[LAK on r²SCAN geometries] amorphous InGaZnO4 of low density (5.24 g/cm³), O atom (neighbours Ga at 1.88 Å (which has 3 O), Ga at 1.88 Å (4 O), Zn at 2.08 Å (4 O), Zn at 2.34 Å (4 O); 2.84 Å from the defect) at an O vacancy holding one H (charge +1; as H on metal; the missing O was bonded to 1 In, 1 Ga and 1 Zn; nearest metals Ga at 1.5 Å, Zn at 2.4 Å, In at 3.3 Å, Zn at 3.4 Å and Zn at 3.4 Å) (remark: such values missed their lab check; a learned potential made the glass): ¹⁷O C_Q = 3.72 MHz, electric-field-gradient (EFG) asymmetry η = 0.59
[LAK on r²SCAN geometries] amorphous mixed oxide of indium, gallium and zinc in the atomic proportions 3:1:2, O atom (bonded to 3 In and 1 Zn; to 3 In without the defect; 2.92 Å from the defect) at interstitial H (charge -1; as a hydroxyl; nearest metals Ga at 2.4 Å, In at 2.6 Å, Zn at 2.7 Å, In at 2.7 Å and In at 2.9 Å) (remark: such values missed their lab check; a learned potential made the glass; metals trap two of the electrons, and in HSE06 such forms are almost never as stable as charge +1; includes a lasting rearrangement of the glass): ¹⁷O C_Q = 2.45 MHz
[LAK on r²SCAN geometries] amorphous In-Ga-Zn oxide (In:Ga:Zn = 2:1:1), O atom (bonded to 2 In and 1 Ga; 2.99 Å from the defect) at an O vacancy (charge +2; the missing O was bonded to 1 In, 1 Ga and 2 Zn; nearest metals Zn at 1.9 Å, In at 2.4 Å, Zn at 2.8 Å, Ga at 2.8 Å and Ga at 3.6 Å) (remark: such values missed their lab check; a learned potential made the glass; includes a lasting rearrangement of the glass): ¹⁷O C_Q = 4.03 MHz
[LAK on r²SCAN geometries] non-crystalline Ga-Zn oxide of metal composition Ga:Zn = 5:1, O atom (bonded to 3 Ga; 3.39 Å from the defect) (the higher in coupling of 2 such) at an O vacancy (charge +2; the missing O was bonded to 2 Ga and 1 Zn; nearest metals Ga at 2.0 Å, Zn at 2.4 Å, Ga at 2.9 Å, Ga at 3.0 Å and Ga at 3.1 Å) (remark: such values missed their lab check; a learned potential made the glass; includes a lasting rearrangement of the glass): ¹⁷O C_Q = 5.66 MHz